We ran r2SCAN+rVV10 on the etch step (*O)SiF3 + ClF3(g) → *OClF2 + SiF4(g) (ClF3 breaking the last Si-O back bond; once the site has reacted with 1 HF) on a-SiO2 with 4.1 F atoms/nm² (scission of the 1.61 Å bond at the Si with starting bonds Si-F 1.56, 1.57, 1.57 Å and Si-O 1.61 Å, in-plane cell area 1.45 nm²) (remark: one patch of a glass that a learned potential made; one site of one small amorphous model; the surface is metastable, as it has a lower form) and found that its change in outward dipole moment per cell after the reaction step and removal of any gaseous product, relative to the surface before the step is 0.28 e Å.
When the etch step (*Si)2(*SiH)SiH + Br(g) → (*Si)2(*SiH)Si• + HBr(g) (Br• taking H) on Si(100)-(2×1), with one H on each dimer atom (1.18 nm² cell) is calculated with r2SCAN+rVV10 (remark: the saddle may be that of another motion), the change in outward dipole moment per cell from the initial surface to the transition state is -0.28 e Å, the Hirshfeld partial charge on the reacting silicon in the transition state is 0.05 e, the Hirshfeld partial charge on the reacting hydrogen in the transition state is -0.01 e and the Hirshfeld partial charge on the reacting bromine in the transition state is -0.11 e.
When the etch step (*Ge)GeBr3 → *GeBr + GeBr2(g) (GeBr2 leaving; once the site has reacted with 2 HBr) on Ge(100)-(2×1):H with one H per dimer atom (lateral cell size: 1.28 nm²) is calculated with r2SCAN+rVV10 (remark: may include the relief of strain in an etched pit), the change in outward dipole moment per cell after the reaction step and removal of any gaseous product, relative to the surface before the step is 0.24 e Å.